Calculated properties

With r2SCAN+D3(BJ)-ATM, we obtain for PdF4 in Cmce a formation energy of -1.28 eV atom⁻¹. Calculations on the Ti3Zr3Ge2Si(10-10) surface in P-62m (12.1 Å slab) with r²SCAN yield an E_surf of 2.25 J m⁻². With r²SCAN, we obtain for the InCu5(10-10) surface in P-62m (7.9 Å slab) a vacuum work function of 4.52 eV. With PBEsol, we obtain for the VNa2KSe4(100) surface in I-42m (7.5 Å slab) an electron affinity of 4.50 eV.